{"formula": "amorphous InGaZnO4 generated with a cooling rate of 3 K/ps", "case": "O atom (neighbours Ga at 2.04 Å (which has 5 O), In at 2.09 Å (5 O), In at 2.19 Å (6 O), In at 2.32 Å (4 O); 2.78 Å from the defect) at an O vacancy (charge +1; the missing O was bonded to 1 In, 1 Ga and 1 Zn; nearest metals In at 2.0 Å, Zn at 2.0 Å, Ga at 2.6 Å, Ga at 3.2 Å and In at 3.8 Å)", "xc": "r2SCAN", "remark": "a learned potential made the glass; it may ionize in a larger cell; this form is never the stable one in HSE06", "atomic s spin population ρs in the PAW sphere [electrons]": 0.006, "p-projected spin density integrated over the atomic PAW sphere [electrons]": 0.028}